{"compound": "Mg4Cd3Hg3S2Se8", "space_group": "#6", "method": "TASK", "hole effective mass m_h* harmonically averaged over directions [m_0]": 0.417, "median energy of optical transitions [eV]": 6.700}
{"compound": "SrLaO4", "space_group": "#8", "system": "(0 1 0) surface plane, 10.1 Å film", "method": "HSE06 hybrid DFT", "remark": "doubtful: it includes the strain energy of another functional's geometry", "surface formation energy [J m-2]": 0.65}